According to PBEsol+DMFT at 600 K with a fixed double counting, scandium cobalt silicide (Sc3Co2Si3) (No. 63) has a magnetic ions' share of the states at the poorer edge of the gap by DMFT, taken as 0 if there is no gap or a wide band sets it of 0.0 %. At the r2SCAN+rVV10 level, Cu2AlBS4 (No. 82) shows a formation energy of -0.7 eV per atom. According to HSE06 hybrid DFT, NiFeOF3 (No. 12) has a band gap by HSE06 of 3.31 eV. At the r2SCAN meta-GGA level, Mn2NF (Cm) shows a largest atomic moment of 3.84 μB, a magnetisation of 0.00 T, a size of the spin polarisation at Fermi level of 0.0 % and a lead of parallel spins over the best other order of -423.2 meV per magnetic atom.